r2SCAN+rVV10//rev-vdW-DF2 run on dissociation of Al(acac)(CH3)2* into Al(CH3)2* and acac* (acac = acetylacetonate) at Mo(321), acac: acetylacetonate (remark: the same calculation in rev-vdW-DF2 missed its lab check) finished: activation energy from the adsorbed reactant = 0.06 eV, transition-state level on the energy profile, with the gas-phase reactant as zero = -4.06 eV
HSE06 hybrid DFT run on ZrHfO4 (Pc, No. 7), N–Al complex (N_{O}–Al_{Zr}), polar orthorhombic phase, Hf and Zr in alternate (001) planes, charge -1, spin 1/2, on the O site with 1 Hf and 2 Zr at a mean 2.11 Å, about C1 symmetry, nucleus: N with 1 Al at 1.97 Å, 1 Hf at 2.22 Å and 1 Zr at 2.25 Å, part of the defect and with the most spin finished: isotropic ¹⁴N hfcc = 22.5 MHz, ¹⁴N dipolar HFCC A_dip (A∥ = A_iso + 2A_dip) = 37.9 MHz, ¹⁴N quadrupole coupling constant e²qQ/h = 5.71 MHz, asymmetry parameter η = 0.18, Voronoi spin population of the atom = 0.871 electrons, site-projected net spin of s character (PAW sphere) = 0.019 electrons